Simulation summary

Crystal; Case; Method; Remark; Rise of the H2O (at 10.3 fs) [Å]; Rise of the H2O (at 20.8 fs) [Å]; Rise of the H2O (at 35.8 fs) [Å]; Rise of the H2O (at 55.3 fs) [Å]; Rise of the H2O (at 80.8 fs) [Å]; Rise of the H2O (at 110.8 fs) [Å]
initially bare amorphous InGaZnO4 surface modified by 6.0 added HCl per nm²; recoil ejection of H2O from the surface, kick along the outward normal to the group H2O as a whole, which has 1 O-Ga bond to the surface and whose O lies 1.87 Å below the highest atom, 1.16 nm² cell at 0 K, one trajectory after a recoil of 2.936 eV; r2SCAN molecular dynamics; "may be off, as the trajectory didn't conserve energy well; a learned potential made the glass"; 0.55; 1.00; 1.50; 2.00; 2.51; 3.02